Computed values

crystal  symmetry  functional  result
monoclinic Zr$_{2}$S$_{3}$Se  C2/m  PET-OMat-S+D3(BJ) (machine-learned potential)  Hill shear modulus 19.40 GPa; aggregate Young's modulus Y (VRH) 49.54 GPa; VRH Poisson's ratio 0.277
orthorhombic In$_{2}$Pd  Fddd  MACE-MPA-0 (machine-learned potential)  Hill shear modulus 26.43 GPa; aggregate Young's modulus Y (VRH) 70.71 GPa; VRH Poisson's ratio 0.338; longitudinal acoustic velocity (polycrystalline average) 3.504 km/s; transverse elastic wave velocity in the polycrystal 1.735 km/s; Debye temperature from elastic constants 209.5 K
trigonal AlPd$_{3}$Sc$_{2}$  P$\bar{3}$m1  PET-OMat-S (machine-learned potential)  Hill shear modulus 24.12 GPa; aggregate Young's modulus Y (VRH) 67.82 GPa; single-crystal elastic constant C11 163.2 GPa; single-crystal elastic constant C12 102.7 GPa; single-crystal elastic constant C13 90.84 GPa; single-crystal elastic constant C33 187.0 GPa
tetragonal Au$_{4}$La  I4/mmm  PET-OMat-S (machine-learned potential)  Hill shear modulus 13.24 GPa; aggregate Young's modulus Y (VRH) 37.97 GPa; single-crystal elastic constant C11 128.1 GPa; single-crystal elastic constant C12 89.31 GPa; single-crystal elastic constant C13 74.43 GPa; single-crystal elastic constant C33 127.1 GPa